* carbon [Fd-3m], substitutional Mo atom (MoC), charge +1, 1 unpaired electron, no free-carrier scattering, 1e20 defects/cm³: r²SCAN + T-matrix and Boltzmann transport (remark: this method missed its lab check on dopants that give free carriers; leaves out scattering by the defect's spin or reorientation; rough, as its electronic state depends on the k-points) phonon heat conductivity at a temperature of 200 K 437 W/m·K, phonon heat conductivity at a temperature of 400 K 350 W/m·K, phonon heat conductivity at a temperature of 600 K 337 W/m·K